Computed values

compound & case & method & remark & shortest pseudocubic lattice parameter [Å] & pseudocubic lattice parameter bpc, with apc ≤ bpc ≤ cpc [Å] & longest pseudocubic lattice constant [Å] \\
\hline
antipolar orthorhombic (Pbca) HfO2 with Sr on 3.12% of the cation sites and compensating vacancies on 1.56% of the O sites & clamped to the polar phase's (001) plane at +3% biaxial strain, in its own lowest orientation, one quasi-random Hf31SrO63 cell & DFT-LDA & not checked against measurements & 4.842 & 5.132 & 5.349 \\